With hybrid DFT (HSE06), we obtain for oxygen vacancy with incorporated hydrogen near the interface between amorphous SiO$_2$ and the amorphous InGaZnO$_4$ beneath it (0.1 Å into the a-SiO$_2$ from interface 2) (remark: one site in one model; the passivant doesn't stay bonded at the defect; its depth differs with its charge; this method missed its lab check) a Fermi-contact term A$_{iso}$ for In-115, atom of highest spin density, q = +2 of 6468.3 MHz.
Calculations on a vacant oxygen site near the boundary between the Al$_2$O$_3$ overlayer and indium-terminated InP(001) (0.1 Å into the amorphous Al2O3 from interface 1, the upper cation-terminated (001) face of InP against Al2O3, at a site bonded to 1 Al + 2 In) with hybrid DFT (HSE06) (remark: one site in one model; a charge may be bound only by the small cell; this method missed its lab check) yield a Fermi-contact term A$_{iso}$ for In-115, atom of highest spin density, q = -1 of 5364.5 MHz.